DFT results

When subsurface interstitial F under the Pd(111) surface (the most weakly bound atom of an adsorbed layer of 5.0 F atoms/nm² (3 per cell), with the others left on the surface, most stable site 2.15 to 4.3 Å deep) is calculated with BEEF-vdW on rescaled rev-vdW-DF2 geometries (remark: the same calculation in rev-vdW-DF2 missed its lab check on pure metals; a host atom moved far off its site), the relative energy vs. surface F is 2.22 eV.

We ran r²SCAN+rVV10 on rescaled rev-vdW-DF2 geometries on interstitial fluorine just below the Si/Ti-terminated (0001) surface of Ti5Si3 (weakest-bound of 5 F_ads per cell (10.4 nm⁻²) taken to its lowest-energy site with depth between 2.15 and 4.3 Å, the rest remaining F_ads) (remark: the same calculation in rev-vdW-DF2 missed its lab check on pure metals; the slab may have a lower magnetic state; reference state: metastable, as a structure with one of the layer's atoms under the surface lies lower) and found that its relative energy vs. surface F is -1.00 eV.